Calculated properties

Q: What does r2SCAN on HSE06 geometries give for a carbon dopant on an oxygen site paired with a strontium dopant on a hafnium site (CO–SrHf) in monoclinic hafnia (space group P2$_1$/c) (charge -1, spin 1/2, on the O site with 3 Hf at a mean 2.08 Å, about C1 symmetry, nucleus: O with 1 C at 1.47 Å and 3 Hf at 2.19 to 2.24 Å, 1.47 Å from the atom with the most spin)?
A: The quadrupole coupling eQVzz/h of ¹⁷O is -7.14 MHz and the net spin on the atom (in its Voronoi cell) is 0.070 electrons.